DFT results

compound; symmetry; theory; result
SrNiSi; P2_13, no. 198; DFT-r2SCAN; "stiffness matrix element C11 113 GPa; stiffness matrix element C12 56.3 GPa; stiffness matrix element C44 39.6 GPa"
Y2Pd3GaAl4; P-4m2, no. 115; DFT-r2SCAN; "stiffness matrix element C11 124 GPa; stiffness matrix element C12 100 GPa; stiffness matrix element C13 97.0 GPa; stiffness matrix element C33 148 GPa; stiffness matrix element C44 38.5 GPa; stiffness matrix element C66 32.6 GPa"
YInF6; Fm-3m; DFT-r2SCAN; "stiffness matrix element C11 222 GPa; stiffness matrix element C12 18.4 GPa; stiffness matrix element C44 11.9 GPa"
NdCrOS2; C2/m, no. 12; DFT-r2SCAN; "stiffness matrix element C44 67.3 GPa; stiffness matrix element C55 57.5 GPa; stiffness matrix element C66 64.9 GPa; stiffness matrix element C15 1.5 GPa; stiffness matrix element C25 12.5 GPa; stiffness matrix element C35 -0.4 GPa"
FePd4Ag2; R-3m, no. 166; DFT-r2SCAN; "stiffness matrix element C11 234 GPa; stiffness matrix element C12 111 GPa; stiffness matrix element C13 107 GPa; stiffness matrix element C33 258 GPa; stiffness matrix element C44 43.5 GPa; stiffness matrix element C14 21.5 GPa"
CaMgCuGa; C2/m, no. 12; DFT-r2SCAN; stiffness matrix element C46 4.0 GPa
ZrCoRuIn; F-43m, no. 216; DFT-r2SCAN; "stiffness matrix element C11 252 GPa; stiffness matrix element C12 105 GPa; stiffness matrix element C44 93.7 GPa"
Pt2TiAl; Pmmn, no. 59; DFT-r2SCAN; "stiffness matrix element C44 5.0 GPa; stiffness matrix element C55 37.2 GPa; stiffness matrix element C66 56.5 GPa"
Y2Fe2CP2; C2/m, no. 12; DFT-r2SCAN; "stiffness matrix element C44 86.7 GPa; stiffness matrix element C55 59.0 GPa; stiffness matrix element C66 63.2 GPa; stiffness matrix element C15 -17.2 GPa; stiffness matrix element C25 10.0 GPa; stiffness matrix element C35 -36.6 GPa"
MoSbO5; P2_1/c, no. 14; r2SCAN+U; "stiffness matrix element C11 162 GPa; stiffness matrix element C12 77.9 GPa; stiffness matrix element C13 48.7 GPa; stiffness matrix element C22 221 GPa; stiffness matrix element C23 31.5 GPa; stiffness matrix element C33 190 GPa"
ZnSnF4; P1, no. 1; DFT-r2SCAN; "stiffness matrix element C45 2.4 GPa; stiffness matrix element C46 2.2 GPa; stiffness matrix element C56 -0.4 GPa"
Cd2As3I; C2/c, no. 15; r2SCAN+rVV10; "stiffness matrix element C11 81.9 GPa; stiffness matrix element C12 40.9 GPa; stiffness matrix element C13 23.9 GPa; stiffness matrix element C22 77.3 GPa; stiffness matrix element C23 27.0 GPa; stiffness matrix element C33 70.6 GPa"
CuCrW2O8; C2/c, no. 15; r2SCAN+U; stiffness matrix element C46 -12.5 GPa
LaZnSbO; P4/nmm, no. 129; DFT-r2SCAN; "stiffness matrix element C11 150 GPa; stiffness matrix element C12 32.6 GPa; stiffness matrix element C13 40.7 GPa; stiffness matrix element C33 84.4 GPa; stiffness matrix element C44 14.9 GPa; stiffness matrix element C66 35.7 GPa"
YBiRu2O7; Imma, no. 74; DFT-r2SCAN; "stiffness matrix element C11 295 GPa; stiffness matrix element C12 130 GPa; stiffness matrix element C13 138 GPa; stiffness matrix element C22 312 GPa; stiffness matrix element C23 121 GPa; stiffness matrix element C33 307 GPa"
Ca2YMoO6; P2_1/c, no. 14; r2SCAN+U; "stiffness matrix element C44 70.6 GPa; stiffness matrix element C55 62.9 GPa; stiffness matrix element C66 88.7 GPa; stiffness matrix element C15 1.5 GPa; stiffness matrix element C25 -10.0 GPa; stiffness matrix element C35 4.6 GPa"